ωB97M-V//ωB97X-D3(BJ) predicts that O⁻ production by DEA to gas-phase RuO4 with RuO3 as the neutral fragment (remark: not checked against measurements; unsure, as CCSD(T) disagrees) has a thermodynamic threshold energy at 0 K of 1.79 eV.

ωB97M-V//ωB97X-D3(BJ) predicts that the gas-phase dipolar dissociation e⁻ + NiBr → Ni⁺ + Br⁻ + e⁻ (remark: not checked against measurements) has a thermodynamic threshold energy at 0 K of 7.72 eV.

B2GP-PLYP-D3(BJ)//ωB97X-D3(BJ) predicts that RuF(OH)⁺ formation from gas-phase RuF2(OH) (e⁻ + RuF2(OH) → RuF(OH)⁺ + F + 2e⁻) (remark: not checked against measurements; a ground state's spin is unsure) has a thermodynamic threshold energy at 0 K of 12.94 eV.

PBE0-D3(BJ)//ωB97X-D3(BJ) predicts that the gas-phase dissociative ionization e⁻ + TiCl(NMe2) → TiCl + NMe2⁺ + 2 e⁻ (remark: not checked against measurements; a ground state's spin is unsure; the ion is taken intact, though it has a lower isomer) has a thermodynamic threshold energy at 0 K of 12.15 eV.

CCSD(T)//ωB97X-D3(BJ) gives the dipolar dissociation (DD) channel e⁻ + SiClI2 → I⁻ + [SiClI]⁺ + e⁻ (gas phase) (remark: not checked against measurements) a thermodynamic threshold energy at 0 K of 7.54 eV.

r²SCAN-D4//ωB97X-D3(BJ) gives dissociative electron attachment to gas-phase Ti(NCO)4 producing Ti(NCO)3⁻ and NCO (remark: not checked against measurements) a thermodynamic threshold energy at 0 K of 2.49 eV.

B2GP-PLYP-D3(BJ)//ωB97X-D3(BJ) predicts that the gas-phase dissociative electron attachment e⁻ + ZnClBr → ZnCl + Br⁻ (remark: not checked against measurements) has a thermodynamic threshold energy at 0 K of 0.57 eV.

r²SCAN-D4//ωB97X-D3(BJ) predicts that Br⁻ production by DEA to gas-phase AsF2Br with AsF2 as the neutral fragment (remark: not checked against measurements) has a thermodynamic threshold energy at 0 K of -0.37 eV.

B2GP-PLYP-D3(BJ)//ωB97X-D3(BJ) gives MnCl⁺ formation from gas-phase MnOCl (e⁻ + MnOCl → MnCl⁺ + O + 2e⁻) (remark: not checked against measurements) a thermodynamic threshold energy at 0 K of 11.62 eV.

B2GP-PLYP-D3(BJ)//ωB97X-D3(BJ) gives the gas-phase dissociative ionization e⁻ + AcOMe → CH3C(O)OCH2 + H⁺ + 2 e⁻ (parent molecule: methyl acetate) (remark: this method's mean absolute error is over its lab check's limit; a structure keeps a stray imaginary mode) a thermodynamic threshold energy at 0 K of 17.69 eV.

r²SCAN-D4//ωB97X-D3(BJ) gives SiBr⁺ formation from gas-phase SiOBr (e⁻ + SiOBr → SiBr⁺ + O + 2e⁻) (remark: not checked against measurements) a thermodynamic threshold energy at 0 K of 13.24 eV.

B2GP-PLYP-D3(BJ)//ωB97X-D3(BJ) gives dissociative electron attachment to gas-phase Mg(CF3)2 producing Mg(CF3)⁻ and CF3 (remark: not checked against measurements) a thermodynamic threshold energy at 0 K of 1.18 eV.

ωB97M-V//ωB97X-D3(BJ) gives the gas-phase dissociative ionization e⁻ + GeH3(iBu) → GeH2(iBu)⁺ + H + 2 e⁻ (remark: not checked against measurements) a thermodynamic threshold energy at 0 K of 10.38 eV.

B2GP-PLYP-D3(BJ)//ωB97X-D3(BJ) predicts that the gas-phase dissociative electron attachment e⁻ + SiMe2Cl → SiMeCl⁻ + CH3 (remark: not checked against measurements) has a thermodynamic threshold energy at 0 K of 1.59 eV.

CCSD(T)//ωB97X-D3(BJ) gives the gas-phase ion-pair formation e⁻ + Fe(allyl) → Fe⁺ + allyl⁻ + e⁻ (remark: not checked against measurements; a ground state's spin is unsure) a thermodynamic threshold energy at 0 K of 8.73 eV.

PBE0-D3(BJ)//ωB97X-D3(BJ) predicts that the gas-phase dissociative electron attachment e⁻ + Ni(acac) → Ni + acac⁻ (acac: acetylacetonato) (remark: not checked against measurements) has a thermodynamic threshold energy at 0 K of 1.22 eV.

PBE0-D3(BJ)//ωB97X-D3(BJ) gives SiCl⁺ formation from gas-phase SiOCl (e⁻ + SiOCl → SiCl⁺ + O + 2e⁻) (remark: not checked against measurements) a thermodynamic threshold energy at 0 K of 12.93 eV.

B2GP-PLYP-D3(BJ)//ωB97X-D3(BJ) gives Br⁻ production by DEA to gas-phase HfCl2Br with HfCl2 as the neutral fragment (remark: not checked against measurements; spin-contaminated) a thermodynamic threshold energy at 0 K of 1.33 eV.

r²SCAN-D4//ωB97X-D3(BJ) gives the gas-phase dissociative ionization e⁻ + Zr(OtBu)4 → Zr(OtBu)3 + OtBu⁺ (rearranged) + 2 e⁻ (remark: not checked against measurements) a thermodynamic threshold energy at 0 K of 10.72 eV.

r²SCAN-D4//ωB97X-D3(BJ) predicts that the gas-phase dissociative electron attachment e⁻ + PhNO2 → Ph⁻ + NO2 (parent molecule: nitrobenzene) (remark: not checked against measurements) has a thermodynamic threshold energy at 0 K of 2.00 eV.

r²SCAN-D4//ωB97X-D3(BJ) predicts that the gas-phase ion-pair formation e⁻ + AsHCl2 → AsCl2⁺ + H⁻ + e⁻ (remark: not checked against measurements) has a thermodynamic threshold energy at 0 K of 10.64 eV.

PBE0-D3(BJ)//ωB97X-D3(BJ) predicts that the gas-phase dissociative electron attachment e⁻ + Al(hfac) → Al⁻ + hfac (hfac: hexafluoroacetylacetonato) (remark: not checked against measurements) has a thermodynamic threshold energy at 0 K of 4.67 eV.

r²SCAN-D4//ωB97X-D3(BJ) predicts that the gas-phase dissociative ionization e⁻ + YCl3(OMe2) → YCl3 + Me2O⁺ + 2 e⁻ (remark: not checked against measurements) has a thermodynamic threshold energy at 0 K of 10.85 eV.

PBE0-D3(BJ)//ωB97X-D3(BJ) gives the gas-phase ion-pair formation e⁻ + RuCp(CO)2 → RuCp(CO)⁻ + CO⁺ + e⁻ (remark: not checked against measurements) a thermodynamic threshold energy at 0 K of 15.21 eV.